Calculated properties

amorphous InGaZnO4 quenched at 3 K/ps, O atom (bonded to 2 In and 1 Ga; 3.77 Å from the defect) at an O vacancy holding one H (charge +1; as H on metal; the missing O was bonded to 2 Ga and 1 Zn; nearest metals Ga at 1.8 Å, Ga at 2.0 Å, Zn at 2.7 Å, Zn at 2.9 Å and Zn at 3.2 Å); HSE06 on r2SCAN geometries (remark: such values missed their lab check; a learned potential made the glass); C_Q(¹⁷O) 5.98 MHz